1. scandium tantalum oxide Sc₆TaO₁₂ (No. 148): r2SCAN meta-GGA electrons per atom (filled shells, Sc 3d) 1.2, band centre from the Fermi level (filled shells, Sc 3d) -2.33 eV, electrons per atom (filled shells, Ta 5d) 2.3, band centre from the Fermi level (filled shells, Ta 5d) -3.58 eV, electrons per atom (filled shells, O 2p) 4.9, band centre from the Fermi level (filled shells, O 2p) -1.88 eV
2. Ta₃Nb₂W intermetallic (No. 11): r2SCAN meta-GGA electrons per atom (filled shells, Ta 5d) 4.0, band centre from the Fermi level (filled shells, Ta 5d) -1.80 eV, electrons per atom (filled shells, Nb 4d) 4.3, band centre from the Fermi level (filled shells, Nb 4d) -1.80 eV, electrons per atom (filled shells, W 5d) 5.0, band centre from the Fermi level (filled shells, W 5d) -1.99 eV
3. K2PbCdF6 (P21/c): r2SCAN meta-GGA electrons per atom (filled shells, K 3p) 6.0, band centre from the valence band top (filled shells, K 3p) -11.44 eV, electrons per atom (filled shells, Pb 6s) 1.9, band centre from the valence band top (filled shells, Pb 6s) -4.76 eV, electrons per atom (filled shells, Pb 6p) 0.7, band centre from the valence band top (filled shells, Pb 6p) -3.46 eV
4. lithium rhenium chloride Li₂ReCl₆ (No. 148): r2SCAN+rVV10 electrons per atom (filled shells, Re 5d) 4.9, band centre from the valence band top (filled shells, Re 5d) -3.04 eV, electrons per atom (filled shells, Cl 3p) 5.4, band centre from the valence band top (filled shells, Cl 3p) -2.89 eV
5. Cu2CoGeSe4 (I-42m): r2SCAN meta-GGA electrons per atom (filled shells, Cu 3d) 9.7, band centre from the valence band top (filled shells, Cu 3d) -2.08 eV, electrons per atom (filled shells, Co 3d) 7.5, band centre from the valence band top (filled shells, Co 3d) -2.80 eV, electrons per atom (filled shells, Ge 4s) 1.4, band centre from the valence band top (filled shells, Ge 4s) -9.89 eV
6. La₂Ag₃Sn₆ intermetallic (No. 63): r2SCAN meta-GGA electrons per atom (filled shells, La 5d) 2.3, band centre from the Fermi level (filled shells, La 5d) -2.14 eV, electrons per atom (filled shells, La 4f) 0.1, band centre from the Fermi level (filled shells, La 4f) -1.44 eV, electrons per atom (filled shells, Ag 4d) 9.8, band centre from the Fermi level (filled shells, Ag 4d) -5.14 eV
7. Sn(SO₄)₂·2H₂O (No. 14): r2SCAN+rVV10 electrons per atom (filled shells, S 3p) 1.2, band centre from the valence band top (filled shells, S 3p) -5.99 eV, electrons per atom (filled shells, O 2p) 4.9, band centre from the valence band top (filled shells, O 2p) -3.08 eV
8. barium yttrium vanadium oxide Ba₂YV₃O₁₁ (No. 14): r2SCAN meta-GGA electrons per atom (filled shells, O 2p) 4.9, band centre from the valence band top (filled shells, O 2p) -1.78 eV
9. lanthanum manganese carbide La₃Mn₂C₆ (No. 176): r2SCAN meta-GGA electrons per atom (filled shells, C 2p) 3.1, band centre from the Fermi level (filled shells, C 2p) -4.66 eV
10. Ta₂Nb₂Pd intermetallic (No. 69): r2SCAN meta-GGA electrons per atom (filled shells, Ta 5d) 4.0, band centre from the Fermi level (filled shells, Ta 5d) -1.76 eV, electrons per atom (filled shells, Nb 4d) 4.2, band centre from the Fermi level (filled shells, Nb 4d) -1.92 eV, electrons per atom (filled shells, Pd 4d) 9.2, band centre from the Fermi level (filled shells, Pd 4d) -3.44 eV
11. BrLa₂NO (No. 12): r2SCAN meta-GGA electrons per atom (filled shells, La 5d) 1.5, band centre from the valence band top (filled shells, La 5d) -2.18 eV, electrons per atom (filled shells, La 4f) 0.2, band centre from the valence band top (filled shells, La 4f) -1.36 eV, electrons per atom (filled shells, O 2p) 4.7, band centre from the valence band top (filled shells, O 2p) -2.64 eV
12. V₂NiPt₃ intermetallic (No. 65): r2SCAN meta-GGA electrons per atom (filled shells, V 3d) 3.8, band centre from the Fermi level (filled shells, V 3d) -2.22 eV, electrons per atom (filled shells, Ni 3d) 8.8, band centre from the Fermi level (filled shells, Ni 3d) -1.92 eV, electrons per atom (filled shells, Pt 5d) 8.9, band centre from the Fermi level (filled shells, Pt 5d) -4.28 eV
13. F₇H₁₂N₅ORuSi (No. 7): r2SCAN+rVV10 electrons per atom (filled shells, Ru 4d) 6.1, band centre from the valence band top (filled shells, Ru 4d) -1.98 eV, electrons per atom (filled shells, Si 3p) 0.6, band centre from the valence band top (filled shells, Si 3p) -5.71 eV, electrons per atom (filled shells, O 2p) 3.9, band centre from the valence band top (filled shells, O 2p) -6.07 eV
14. rhodium gallium germanide Rh₆Ga₅Ge (No. 65): r2SCAN meta-GGA electrons per atom (filled shells, Ge 4s) 1.3, band centre from the Fermi level (filled shells, Ge 4s) -10.16 eV, electrons per atom (filled shells, Ge 4p) 2.5, band centre from the Fermi level (filled shells, Ge 4p) -5.17 eV
15. cesium scandium antimonide Cs₃ScSb₂ (No. 72): r2SCAN+rVV10 electrons per atom (filled shells, Sb 5p) 4.5, band centre from the valence band top (filled shells, Sb 5p) -1.08 eV
16. manganese tungsten molybdenum oxide MnWMoO₆ (No. 7): r2SCAN+U electrons per atom (filled shells, O 2p) 4.9, band centre from the valence band top (filled shells, O 2p) -4.22 eV